{"compound": "polar orthorhombic (Pca21) HfO2 with Y on 6.25% of the cation sites and compensating vacancies on 1.56% of the O sites", "system": "(111) film at +3% biaxial strain, one quasi-random Hf30Y2O63 cell, single domain, axis 1 the long one and 3 along the polarization as counted from fluorite", "method": "r2SCAN+rVV10", "remark": "not checked against measurements; functionals disagree widely", "piezoelectric constant e33 [C/m²]": -2.06}
{"compound": "polar orthorhombic (Pca21) HfO2 with uncompensated vacancies on 1.56% of the O sites", "system": "(001) film at +2% biaxial strain, Hf32O63 cell, single domain, axis 1 the long one and 3 along the polarization as counted from fluorite", "method": "DFT-LDA", "remark": "not checked against measurements", "piezoelectric constant e33 [C/m²]": -2.15, "piezoelectric constant e31 [C/m²]": -2.07, "piezoelectric constant e32 [C/m²]": -1.55, "piezoelectric constant e15 [C/m²]": -0.40, "piezoelectric constant e24 [C/m²]": 0.56}
{"compound": "Cd-doped wurtzite ZnO with Cd on 8.33% of cation sites", "system": "σ = 0, monodomain, single SQS configuration, Zn₄₄Cd₄O₄₈", "method": "r2SCAN meta-GGA", "remark": "not checked against measurements", "piezoelectric constant e33 [C/m²]": 1.30, "piezoelectric constant e31 [C/m²]": -0.64, "piezoelectric constant e15 [C/m²]": -0.50, "piezoelectric constant e31,f of a clamped film [C/m²]": -1.34}
{"compound": "Mg-doped wurtzite ZnO with Mg on 25% of cation sites", "system": "σ = 0, monodomain, single SQS configuration, Zn₃₆Mg₁₂O₄₈", "method": "r2SCAN meta-GGA", "remark": "not checked against measurements", "piezoelectric constant e33 [C/m²]": 1.35, "piezoelectric constant e31 [C/m²]": -0.63, "piezoelectric constant e15 [C/m²]": -0.47, "piezoelectric constant e31,f of a clamped film [C/m²]": -1.34}
{"compound": "w-Zn₀.₆₇Mg₀.₃₃O with 4.17% Ce and 4.17% compensating vacancies on the cation sublattice", "system": "σ = 0, monodomain, single SQS configuration, Zn₂₈Mg₁₆Ce₂O₄₈", "method": "DFT-LDA", "remark": "not checked against measurements", "piezoelectric constant e33 [C/m²]": 1.19, "piezoelectric constant e31 [C/m²]": -0.44, "piezoelectric constant e15 [C/m²]": -0.41, "piezoelectric constant e31,f of a clamped film [C/m²]": -1.29}
{"compound": "wurtzite GaN with Mg on 4.17% of the cation sites and Zr on 4.17% of the cation sites", "system": "stress-free, one quasi-random Ga44Mg2Zr2N48 cell, single domain", "method": "r2SCAN meta-GGA", "remark": "not checked against measurements", "piezoelectric constant e33 [C/m²]": 0.90, "piezoelectric constant e31 [C/m²]": -0.43, "piezoelectric constant e15 [C/m²]": -0.28, "piezoelectric constant e31,f of a clamped film [C/m²]": -0.68}
{"compound": "polar orthorhombic (Pca21) HfO₂ with Gd on 3.12% of the cation sites and Ta on 3.12% of the cation sites", "system": "unstressed, one Hf₃₀GdTaO₆₄ special quasi-random structure, single-domain, long axis labelled 1, positive 3 along the polarization relative to the fluorite parent phase", "method": "r2SCAN+rVV10", "remark": "not checked against measurements", "piezoelectric constant e33 [C/m²]": -1.45, "piezoelectric constant e31 [C/m²]": -1.67, "piezoelectric constant e32 [C/m²]": -1.48, "piezoelectric constant e15 [C/m²]": -0.24, "piezoelectric constant e24 [C/m²]": 0.66}
{"compound": "polar o-phase of Hf₀.₅Zr₀.₅O₂ (Pca2₁)", "system": "ε_biax = +3%, (011) film, one Hf₁₆Zr₁₆O₆₄ SQS, monodomain, axes: 1 long, 3 along P (P = 0 in fluorite)", "method": "DFT (PBEsol)", "remark": "not checked against measurements", "piezoelectric constant e33 [C/m²]": -2.02, "piezoelectric constant e31 [C/m²]": -3.91, "piezoelectric constant e32 [C/m²]": -2.35, "piezoelectric constant e15 [C/m²]": -0.72, "piezoelectric constant e24 [C/m²]": 0.61}
{"compound": "wurtzite-structure GaN containing 12.5 at.% magnesium and 12.5 at.% silicon relative to total cations", "system": "σ = 0, monodomain, single SQS configuration, Ga₃₆Mg₆Si₆N₄₈", "method": "HSE06 hybrid DFT", "remark": "not checked against measurements", "piezoelectric constant e33 [C/m²]": 0.85, "piezoelectric constant e31 [C/m²]": -0.42, "piezoelectric constant e15 [C/m²]": -0.30, "piezoelectric constant e31,f of a clamped film [C/m²]": -0.64}
{"compound": "wurtzite-structure GaN containing 8.33 at.% zinc and 8.33 at.% titanium relative to total cations", "system": "(0001) film, -2% biaxial strain, one Ga₄₀Zn₄Ti₄N₄₈ SQS, single-domain", "method": "DFT (PBEsol)", "remark": "not checked against measurements", "piezoelectric constant e33 [C/m²]": 0.57, "piezoelectric constant e31 [C/m²]": -0.62, "piezoelectric constant e15 [C/m²]": -0.34, "piezoelectric constant e31,f of a clamped film [C/m²]": -0.78}
{"compound": "Y-doped wurtzite Al₀.₆₇Sc₀.₃₃N with Y on 8.33% of cation sites", "system": "(0001) film, +1% biaxial strain, one Al₂₈Sc₁₆Y₄N₄₈ SQS, single-domain", "method": "DFT (PBEsol)", "remark": "not checked against measurements", "piezoelectric constant e33 [C/m²]": 3.19, "piezoelectric constant e31 [C/m²]": -0.79, "piezoelectric constant e15 [C/m²]": -0.20, "piezoelectric constant e31,f of a clamped film [C/m²]": -3.55}
{"compound": "Ti-substituted Pca2₁ HfO₂, 12.5% of cation sites", "system": "unstressed, one Hf₂₈Ti₄O₆₄ special quasi-random structure, single-domain, long axis labelled 1, positive 3 along the polarization relative to the fluorite parent phase", "method": "DFT (PBEsol)", "remark": "not checked against measurements; functionals disagree widely", "piezoelectric constant e33 [C/m²]": -1.74}
{"compound": "w-Al₀.₇₅Sc₀.₂₅N with 6.25% Hf and 2.08% compensating vacancies on the cation sublattice", "system": "(0001) film, -2% biaxial strain, one Al₃₂Sc₁₂Hf₃N₄₈ SQS, single-domain", "method": "r2SCAN+rVV10", "remark": "not checked against measurements", "piezoelectric constant e33 [C/m²]": 2.25, "piezoelectric constant e31 [C/m²]": -0.74, "piezoelectric constant e15 [C/m²]": -0.36, "piezoelectric constant e31,f of a clamped film [C/m²]": -1.94}
{"compound": "w-Al₀.₆₇Sc₀.₃₃N with Be at 6.25% of the metal sites and charge-balancing vacancies at 2.08% of the N sites", "system": "σ = 0, monodomain, single SQS configuration, Al₂₉Sc₁₆Be₃N₄₇", "method": "r2SCAN+rVV10", "remark": "not checked against measurements", "piezoelectric constant e33 [C/m²]": 2.56, "piezoelectric constant e31 [C/m²]": -0.63, "piezoelectric constant e15 [C/m²]": -0.26, "piezoelectric constant e31,f of a clamped film [C/m²]": -2.14}
{"compound": "vacancy-compensated Yb-doped Pca2₁ ZrO₂, Yb on 12.5% of cation sites and vacancies on 3.12% of O sites", "system": "unstressed, one Zr₂₈Yb₄O₆₂ special quasi-random structure, single-domain, long axis labelled 1, positive 3 along the polarization relative to the fluorite parent phase", "method": "r2SCAN+rVV10", "remark": "not checked against measurements; functionals disagree widely", "piezoelectric constant e33 [C/m²]": -0.49}
{"compound": "wurtzite AlN with Y on 8.33% of the cation sites", "system": "(0001) film at +3% biaxial strain, one quasi-random Al44Y4N48 cell, single domain", "method": "DFT (PBEsol)", "remark": "not checked against measurements", "piezoelectric constant e33 [C/m²]": 2.49, "piezoelectric constant e31 [C/m²]": -0.54, "piezoelectric constant e15 [C/m²]": -0.15, "piezoelectric constant e31,f of a clamped film [C/m²]": -1.72}
{"compound": "polar orthorhombic (Pca21) Hf0.5Zr0.5O2 with La on 12.5% of the cation sites, Ge on 6.25% of the cation sites and compensating vacancies on 3.12% of the O sites", "system": "stress-free, one quasi-random Hf13Zr13La4Ge2O62 cell, single domain, axis 1 the long one and 3 along the polarization as counted from fluorite", "method": "r2SCAN meta-GGA", "remark": "not checked against measurements", "piezoelectric constant e33 [C/m²]": -0.49, "piezoelectric constant e31 [C/m²]": -0.52, "piezoelectric constant e32 [C/m²]": -0.46, "piezoelectric constant e15 [C/m²]": 0.29, "piezoelectric constant e24 [C/m²]": 1.09}
{"compound": "polar orthorhombic (space group No. 29) HfO₂ with Zr on 25% of cation sites, the dopants arranged to fill adjacent cation planes normal to c in turn", "system": "at zero stress, Hf₂₄Zr₈O₆₄ supercell without domain walls, tensor axes: 1 long axis, 3 along P (P = 0 in fluorite)", "method": "r2SCAN+rVV10", "remark": "not checked against measurements", "piezoelectric constant e33 [C/m²]": -1.45, "piezoelectric constant e31 [C/m²]": -1.58, "piezoelectric constant e32 [C/m²]": -1.54, "piezoelectric constant e15 [C/m²]": -0.23, "piezoelectric constant e24 [C/m²]": 0.67}
{"compound": "wurtzite-structure AlN containing 16.7 at.% calcium and 16.7 at.% zirconium relative to total cations", "system": "(0001) film, +2% biaxial strain, one Al₃₂Ca₈Zr₈N₄₈ SQS, single-domain", "method": "DFT-LDA", "remark": "not checked against measurements", "piezoelectric constant e33 [C/m²]": 2.64, "piezoelectric constant e31 [C/m²]": -0.63, "piezoelectric constant e15 [C/m²]": -0.22, "piezoelectric constant e31,f of a clamped film [C/m²]": -2.43}
{"compound": "wurtzite AlN with Be on 12.5% of the cation sites and Sn on 12.5% of the cation sites", "system": "stress-free, one quasi-random Al36Be6Sn6N48 cell, single domain", "method": "HSE06 hybrid DFT", "remark": "not checked against measurements", "piezoelectric constant e33 [C/m²]": 1.55, "piezoelectric constant e31 [C/m²]": -0.59, "piezoelectric constant e15 [C/m²]": -0.30, "piezoelectric constant e31,f of a clamped film [C/m²]": -1.08}
{"compound": "Ga-doped wurtzite Al₀.₇₅Sc₀.₂₅N with Ga on 16.7% of cation sites", "system": "(0001) film, +1% biaxial strain, one Al₂₈Sc₁₂Ga₈N₄₈ SQS, single-domain", "method": "DFT (PBEsol)", "remark": "not checked against measurements", "piezoelectric constant e33 [C/m²]": 2.41, "piezoelectric constant e31 [C/m²]": -0.65, "piezoelectric constant e15 [C/m²]": -0.23, "piezoelectric constant e31,f of a clamped film [C/m²]": -2.02}
{"compound": "polar orthorhombic (Pca21) ZrO2", "system": "(011) film at 0% biaxial strain, single domain, axis 1 the long one and 3 along the polarization as counted from fluorite", "method": "r2SCAN meta-GGA", "remark": "not checked against measurements", "piezoelectric constant e33 [C/m²]": -1.49, "piezoelectric constant e31 [C/m²]": -1.94, "piezoelectric constant e32 [C/m²]": -1.91, "piezoelectric constant e15 [C/m²]": -0.31, "piezoelectric constant e24 [C/m²]": 0.74}
{"compound": "Sb-doped wurtzite GaN with Sb on 33.3% of cation sites", "system": "σ = 0, monodomain, single SQS configuration, Ga₃₂Sb₁₆N₄₈", "method": "DFT (PBEsol)", "remark": "not checked against measurements; functionals disagree widely", "piezoelectric constant e33 [C/m²]": -0.92}
{"compound": "polar orthorhombic (Pca21) HfO₂ with Si on 3.12% of the cation sites and Sn on 3.12% of the cation sites", "system": "unstressed, one Hf₃₀SiSnO₆₄ special quasi-random structure, single-domain, long axis labelled 1, positive 3 along the polarization relative to the fluorite parent phase", "method": "DFT (PBEsol)", "remark": "not checked against measurements", "piezoelectric constant e33 [C/m²]": -1.66, "piezoelectric constant e31 [C/m²]": -2.35, "piezoelectric constant e32 [C/m²]": -1.64, "piezoelectric constant e15 [C/m²]": -0.45, "piezoelectric constant e24 [C/m²]": 0.75}
{"compound": "vacancy-compensated La-doped Pca2₁ HfO₂, La on 6.25% of cation sites and vacancies on 1.56% of O sites", "system": "ε_biax = -1%, (001) film, one Hf₃₀La₂O₆₃ SQS, monodomain, axes: 1 long, 3 along P (P = 0 in fluorite)", "method": "r2SCAN+rVV10", "remark": "not checked against measurements", "piezoelectric constant e33 [C/m²]": -1.18, "piezoelectric constant e31 [C/m²]": -1.23, "piezoelectric constant e32 [C/m²]": -1.50, "piezoelectric constant e15 [C/m²]": -0.17, "piezoelectric constant e24 [C/m²]": 0.66}
{"compound": "wurtzite Zn0.67Mg0.33O with Be on 8.33% of the cation sites", "system": "stress-free, one quasi-random Zn28Mg16Be4O48 cell, single domain", "method": "DFT (PBEsol)", "remark": "not checked against measurements", "piezoelectric constant e33 [C/m²]": 1.41, "piezoelectric constant e31 [C/m²]": -0.62, "piezoelectric constant e15 [C/m²]": -0.44, "piezoelectric constant e31,f of a clamped film [C/m²]": -1.36}
{"compound": "polar orthorhombic (Pca21) Hf0.5Zr0.5O2 with Gd on 6.25% of the cation sites, Ce on 3.12% of the cation sites and compensating vacancies on 1.56% of the O sites", "system": "stress-free, one quasi-random Zr15Hf14Gd2CeO63 cell, single domain, axis 1 the long one and 3 along the polarization as counted from fluorite", "method": "DFT-LDA", "remark": "not checked against measurements", "piezoelectric constant e33 [C/m²]": -1.50, "piezoelectric constant e31 [C/m²]": -0.70, "piezoelectric constant e32 [C/m²]": -1.50, "piezoelectric constant e15 [C/m²]": -0.03, "piezoelectric constant e24 [C/m²]": 0.75}
{"compound": "polar orthorhombic Pca2_1 phase of HfO₂ with 12.5% of its cations replaced by La clustered on neighbouring sites and 3.12% of its O sites vacant for charge compensation", "system": "at zero stress, Hf₂₈La₄O₆₂ supercell without domain walls, tensor axes: 1 long axis, 3 along P (P = 0 in fluorite)", "method": "r2SCAN+rVV10", "remark": "not checked against measurements; the polar phase is strongly distorted; functionals disagree widely", "piezoelectric constant e33 [C/m²]": -1.00}
{"compound": "polar orthorhombic (Pca21) HfO₂ with Ba on 6.25% of the cation sites and Mo on 6.25% of the cation sites", "system": "unstressed, one Hf₂₈Ba₂Mo₂O₆₄ special quasi-random structure, single-domain, long axis labelled 1, positive 3 along the polarization relative to the fluorite parent phase", "method": "DFT-LDA", "remark": "not checked against measurements", "piezoelectric constant e33 [C/m²]": -1.97, "piezoelectric constant e31 [C/m²]": -2.16, "piezoelectric constant e32 [C/m²]": -1.41, "piezoelectric constant e15 [C/m²]": -0.19, "piezoelectric constant e24 [C/m²]": 0.83}
{"compound": "wurtzite AlN with Be on 16.7% of the cation sites and Hf on 16.7% of the cation sites", "system": "stress-free, one quasi-random Al32Be8Hf8N48 cell, single domain", "method": "DFT-LDA", "remark": "not checked against measurements", "piezoelectric constant e33 [C/m²]": 2.64, "piezoelectric constant e31 [C/m²]": -0.64, "piezoelectric constant e15 [C/m²]": -0.21, "piezoelectric constant e31,f of a clamped film [C/m²]": -2.03}
{"compound": "wurtzite-structure Al₀.₆₇Sc₀.₃₃N containing 4.17 at.% zinc and 4.17 at.% titanium relative to total cations", "system": "σ = 0, monodomain, single SQS configuration, Al₂₈Sc₁₆Ti₂Zn₂N₄₈", "method": "r2SCAN meta-GGA", "remark": "not checked against measurements", "piezoelectric constant e33 [C/m²]": 2.56, "piezoelectric constant e31 [C/m²]": -0.67, "piezoelectric constant e15 [C/m²]": -0.21, "piezoelectric constant e31,f of a clamped film [C/m²]": -2.36}
{"compound": "lanthanum-doped wurtzite AlN (25% of cation sites) with dopants only in alternate basal planes", "system": "single-domain configuration, supercell of Al₃₆La₁₂N₄₈, σij = 0 for all components", "method": "r2SCAN+rVV10", "remark": "not checked against measurements", "piezoelectric constant e33 [C/m²]": 0.68, "piezoelectric constant e31 [C/m²]": -0.38, "piezoelectric constant e15 [C/m²]": -0.67, "piezoelectric constant e31,f of a clamped film [C/m²]": -0.62}